DFT results

The (100) surface of HfNi2B2 in I4/mmm (6.8 Å film) was studied in HSEsol, where its density of states within about 0.2 eV of the Fermi level equals 0.708 states/eV per atom.
Within MACE-MPA-0 (machine-learned potential), the (001) surface of Ni3Sn in Pmmn (13.5 Å film) is found to have a surface energy of 1.38 J/m2.